First-principles data

1. reaction TaF5(g) + 5/3 (CH3)3CNH2(g) → TaN(s) + 5/3 CH3C(CH2)CH3(g) + 1/3 N2(g) + 5 HF(g): optB88-vdW//rev-vdW-DF2 (remark: this method missed its lab check, putting depositions too far uphill) electronic reaction energy ΔE_r 5.46 eV, Gibbs free energy change at 200 °C for gaseous reactants and products each at 1 bar 2.30 eV, Gibbs free energy change at 300 °C for gaseous reactants and products each at 1 bar 1.71 eV, Gibbs free energy change at 400 °C for gaseous reactants and products each at 1 bar 1.12 eV
2. reaction 3 RhCl(PF3)2(g) + 11 SiH2I2(g) → Rh3Si4(s) + 11/2 SiI4(g) + 6 PF3(g) + 3/2 SiCl2(g) + 11 H2(g): RPBE//rev-vdW-DF2 (remark: this method missed its lab check, putting depositions too far uphill) electronic reaction energy ΔE_r -3.97 eV, Gibbs free energy change at 200 °C for gaseous reactants and products each at 1 bar -9.56 eV, Gibbs free energy change at 300 °C for gaseous reactants and products each at 1 bar -10.57 eV, Gibbs free energy change at 400 °C for gaseous reactants and products each at 1 bar -11.59 eV
3. reaction Sc(N(CH3)2)3(g) + 3 Al(CH3)3(g) + 3 H2(g) → Al3Sc(s) + 3 HCN(g) + 12 CH4(g): RPBE//rev-vdW-DF2 (remark: this method missed its lab check, putting depositions too far uphill) electronic reaction energy ΔE_r -4.39 eV, Gibbs free energy change at 200 °C for gaseous reactants and products each at 1 bar -8.60 eV, Gibbs free energy change at 300 °C for gaseous reactants and products each at 1 bar -9.48 eV, Gibbs free energy change at 400 °C for gaseous reactants and products each at 1 bar -10.33 eV
4. reaction Co(CO)3(NO)(g) + 2 SiH3N(CH3)2(g) → CoSi2(s) + CH3NCH2(g) + HCN(g) + 4 CO(g) + 6 H2(g) + 1/2 N2(g): rev-vdW-DF2 (remark: this method missed its lab check, putting depositions too far uphill) electronic reaction energy ΔE_r 4.53 eV, Gibbs free energy change at 200 °C for gaseous reactants and products each at 1 bar -2.38 eV, Gibbs free energy change at 300 °C for gaseous reactants and products each at 1 bar -3.58 eV, Gibbs free energy change at 400 °C for gaseous reactants and products each at 1 bar -4.79 eV
5. reaction Rh(acac)(cod)(g) + 3/2 CH3CH(CH3)OH(g) → Rh(s) + 3/2 CH3C(CH3)O(g) + CH2CO(g) + 5 C2H4(g) + CO(g), acac: acetylacetonate, cod: 1,5-cyclooctadiene: rev-vdW-DF2 (remark: this method missed its lab check, putting depositions too far uphill) electronic reaction energy ΔE_r 5.94 eV, Gibbs free energy change at 200 °C for gaseous reactants and products each at 1 bar 0.20 eV, Gibbs free energy change at 300 °C for gaseous reactants and products each at 1 bar -0.87 eV, Gibbs free energy change at 400 °C for gaseous reactants and products each at 1 bar -1.92 eV
6. overall ALD reaction MoBr4(g) + 2 CH3OH(g) → Mo(s) + 2 HCHO(g) + 4 HBr(g): RPBE//rev-vdW-DF2 (remark: this method missed its lab check, putting depositions too far uphill) electronic reaction energy ΔE_r 3.21 eV, Gibbs free energy change at 200 °C for gaseous reactants and products each at 1 bar 0.84 eV, Gibbs free energy change at 300 °C for gaseous reactants and products each at 1 bar 0.47 eV, Gibbs free energy change at 400 °C for gaseous reactants and products each at 1 bar 0.10 eV
7. reaction Co(CH2CHCH2)(CO)3(g) + 2 SiHCl3(g) + 1/2 H2(g) → CoSi(s) + SiCl4(g) + 3/2 C2H4(g) + 3 CO(g) + 2 HCl(g): RPBE//rev-vdW-DF2 (remark: this method missed its lab check, putting depositions too far uphill) electronic reaction energy ΔE_r 2.60 eV, Gibbs free energy change at 200 °C for gaseous reactants and products each at 1 bar -0.19 eV, Gibbs free energy change at 300 °C for gaseous reactants and products each at 1 bar -0.73 eV, Gibbs free energy change at 400 °C for gaseous reactants and products each at 1 bar -1.26 eV
8. the reaction 3 IrCp(CO)2(g) + 10 SiH2I2(g) → Ir3Si5(s) + 3 CpH(g) + 5 SiI4(g) + 6 CO(g) + 17/2 H2(g): RPBE//rev-vdW-DF2 (remark: this method missed its lab check, putting depositions too far uphill) electronic reaction energy ΔE_r -0.46 eV, Gibbs free energy change at 200 °C for gaseous reactants and products each at 1 bar -5.51 eV, Gibbs free energy change at 300 °C for gaseous reactants and products each at 1 bar -6.47 eV, Gibbs free energy change at 400 °C for gaseous reactants and products each at 1 bar -7.44 eV